Simulation summary

With LAK on r2SCAN geometries, we obtain for an In atom (bonded to 5 O; 2.62 Å from the defect) at interstitial H (charge -1; as a hydroxyl; nearest metals Ga at 2.3 Å, Ga at 2.4 Å, Zn at 2.4 Å, In at 2.6 Å and Zn at 2.7 Å) in InGaZnO4 with an amorphous structure (remark: such values missed their lab check, which had only other elements; a learned potential made the glass; it may ionize in a larger cell; metals trap two of the electrons, and in HSE06 such forms are almost never as stable as charge +1; includes a lasting rearrangement of the glass) a C_Q (e²qQ/h) of ¹¹⁵In of 215 MHz.
With r2SCAN meta-GGA, we obtain for a Ga atom (neighbours O at 1.80, 1.86, 1.87 and 1.87 Å; nearest metal Ga at 3.13 Å; 4.53 Å from the defect) at an O vacancy (charge +1; the missing O was bonded to 3 Ga; nearest metals Ga at 1.8 Å, Ga at 2.3 Å, Ga at 2.7 Å, Ga at 2.9 Å and Ga at 3.0 Å) in In-Ga-O in the amorphous phase (In:Ga at. ratio 1:2) (remark: a learned potential made the glass; it may ionize in a larger cell; this form is never the stable one in HSE06) a s-orbital spin population in the atom's PAW sphere of 0.006 electrons, a p-electron spin moment of the atom within its PAW sphere of 0.004 electrons and an on-site d spin population (PAW sphere) of 0.001 electrons.
With PBEsol on r2SCAN+rVV10 geometries, we obtain for N in place of O at the 180° domain wall on (010) in polar orthorhombic (Pca21) Hf0.5Zr0.5O2 (with the tetragonal pattern reversed and the polar layers in register, which is locally Pbca, cations ordered in planes that alternate along c, at +1% biaxial strain across the polar axis, charge -1, defect at (0.25, 0.75, 0.25) of the non-polar parent's cell, 3-fold O site, one defect per 53 Å² of wall, wall moving with oxygen crossing the cation plane) (remark: not checked against measurements) a barrier to domain-wall motion in the defect-free reference, same wall area of 0.762 eV.
With r2SCAN on r2SCAN+rVV10 geometries, we obtain for La substituting for Hf at the 180° domain wall on (100) in ferroelectric orthorhombic (Pca2_1) Hf0.5Zr0.5O2 (with the tetragonal pattern reversed and the polar layers in register, cations ordered in planes that alternate along c, charge -1, defect at (0, 0, 0) of the non-polar parent's cell, one defect per 51 Å² of wall) (remark: not checked against measurements; the wall slides freely from some places; uncorrected for its images' field, which can attract the wall) a binding energy of the defect to the domain wall, positive for attraction of 0.375 eV.